First-principles data

vdW-DF3-opt1 predicts that InAl4PAs4 (space group R3m) has an atomic volume of 23.5 A^3/atom.